[HSE06 hybrid DFT] HfZrO4 in Cmmm, interstitial Pd, with the pure elements as reservoirs (remark: a lower state may be missing; a hybrid suits this metal reservoir poorly; not checked against measurements): formation energy E_f of the defect with charge 0 for a Fermi level at the top of the valence band = 3.62 eV, formation energy E_f of the defect with charge -2 for a Fermi level at the top of the valence band = 13.08 eV
[HSE06 hybrid DFT] Al7BN8 in Cm, substitutional Au impurity at the Al site (Au(Al)), ordered alloy, Wyckoff position 4b coordinated by 4 N atoms at 1.90 Å on average, using elemental reservoirs (remark: not checked against measurements): formation energy E_f of the defect with charge -2 for a Fermi level at the top of the valence band = 12.22 eV
[r²SCAN+rVV10 with HSE06 band edges] AlIn3As4 in P-43m, substitutional Sr impurity at the In site (Sr(In)), ordered alloy, at the chemical-potential limit that minimizes the defect formation energy, μ_Sr = -2.61 eV and μ_In = -0.61 eV referenced to the elements (remark: the defect may not keep this charge in a larger cell; not checked against measurements): formation energy E_f of the defect with charge +2 for a Fermi level at the top of the valence band = 2.86 eV
[r²SCAN+rVV10 with HSE06 band edges] AlGaSb2 in P-4m2, As interstitial (As(i)), ordered alloy, under the most favorable growth conditions for the defect, Δμ_As = -0.74 eV relative to the elemental phase (remark: a lower state may be missing; not checked against measurements): formation energy E_f of the defect with charge +1 for a Fermi level at the top of the valence band = 2.71 eV, formation energy E_f of the defect with charge 0 for a Fermi level at the top of the valence band = 3.18 eV, formation energy E_f of the defect with charge -1 for a Fermi level at the top of the valence band = 3.73 eV, energy of defect formation with the Fermi level at the gap centre = 3.18 eV
[HSE06 hybrid DFT] ScAl7N8 in Cm, interstitial Au, an ordered alloy, with the pure elements as reservoirs (remark: a lower state may be missing; not checked against measurements): formation energy E_f of the defect with charge -3 for a Fermi level at the top of the valence band = 21.36 eV
[r²SCAN+rVV10 with HSE06 band edges] hexagonal MoTe2, substitutional Cr impurity at the Mo site (Cr(Mo)), optimal growth conditions for doping, Cr at -1.16 eV and Mo at -0.92 eV on a chemical-potential scale where the pure elements are 0 (remark: not checked against measurements): formation energy E_f of the defect with charge -1 for a Fermi level at the top of the valence band = 1.87 eV, formation energy E_f of the defect with charge -2 for a Fermi level at the top of the valence band = 3.07 eV
[r²SCAN+rVV10 with HSE06 band edges] ZnMgSe2 in P-4m2, substitutional Ta impurity at the Mg site (Ta(Mg)), ordered alloy, at the chemical-potential limit that minimizes the defect formation energy, μ_Ta = -0.11 eV and μ_Mg = -1.5 eV referenced to the elements (remark: the defect may not keep this charge in a larger cell; not checked against measurements): formation energy E_f of the defect with charge -2 for a Fermi level at the top of the valence band = 9.61 eV
[r²SCAN+rVV10 with HSE06 band edges] tellurantimony (Sb2Te3), substitutional Ca impurity at the Sb site (Ca(Sb)), optimal growth conditions for doping, Ca at -3.83 eV and Sb at -0.33 eV on a chemical-potential scale where the pure elements are 0 (remark: an unsure finite-size correction; not checked against measurements): formation energy E_f of the defect with charge -1 for a Fermi level at the top of the valence band = 0.36 eV, energy of defect formation with the Fermi level at the gap centre = 0.15 eV
[r²SCAN with HSE06 band edges] Cu2O in Pn-3m, substitutional Pb impurity at the Cu site (Pb(Cu)), optimal growth conditions for doping, Pb at -0.92 eV and Cu at 0 eV on a chemical-potential scale where the pure elements are 0 (remark: not converged with the cell's size; not checked against measurements): formation energy E_f of the defect with charge +1 for a Fermi level at the top of the valence band = 0.36 eV, formation energy E_f of the defect with charge -1 for a Fermi level at the top of the valence band = 3.87 eV, energy of defect formation with the Fermi level at the gap centre = 1.38 eV
[r²SCAN+rVV10 with HSE06 band edges] cristobalite-like GeSe2 in I-42d, substitutional Pd impurity at the Ge site (Pd(Ge)), optimal growth conditions for doping, Pd at -0.69 eV and Ge at -0.63 eV on a chemical-potential scale where the pure elements are 0 (remark: the defect may not keep this charge in a larger cell; not checked against measurements): formation energy E_f of the defect with charge +3 for a Fermi level at the top of the valence band = 1.98 eV, formation energy E_f of the defect with charge +2 for a Fermi level at the top of the valence band = 1.93 eV
[r²SCAN with HSE06 band edges] Al3InP4 in P-43m, Ti interstitial (Ti(i)), ordered alloy, under the most favorable growth conditions for the defect, Δμ_Ti = -1.89 eV relative to the elemental phase (remark: a lower state may be missing; the defect may not keep this charge in a larger cell; not checked against measurements): formation energy E_f of the defect with charge -2 for a Fermi level at the top of the valence band = 9.64 eV
[r²SCAN with HSE06 band edges] luzonite AlGa3As4, Zn interstitial (Zn(i)), ordered alloy, under the most favorable growth conditions for the defect, Δμ_Zn = 0 eV relative to the elemental phase (remark: a lower state may be missing; the guest may have taken a host atom's site; not checked against measurements): formation energy E_f of the defect with charge 0 for a Fermi level at the top of the valence band = 2.32 eV, energy of defect formation with the Fermi level at the gap centre = 2.32 eV